Computed values

Q: What does TASK give for Sn on In's site near the interface of amorphous HfO2 on amorphous In2O3 (3.0 Å into the amorphous In2O3 from interface 1) (remark: one site in one model; shallow levels aren't counted; includes a wider rearrangement of the stack)?
A: The lowest-formation-energy charge state with the Fermi level at the valence band edge of amorphous In2O3 is 3 e and the defect charge state with the Fermi level at the conduction band edge of amorphous In2O3 is 1 e.